* Ag₂HgSnS₂Se₂ [P1]: PET-OMAD-S (machine-learned potential) Debye temperature derived from elastic moduli 165.6 K
* half-Heusler NiMnSb, neutral vacancy on the Mn sublattice, 24-atom cell, from the pure elements: PET-OMat-S (machine-learned potential) formation enthalpy 0.77 eV
* AuZn₂Ga(110) slab [P4/mmm], 9.8 Å film: PET-MAD-S 1.6 (machine-learned potential) surface energy σ 0.46 J/m^2
* Al2SiSe [I-42d]: HSE03 conduction-band effective mass 0.35 m_0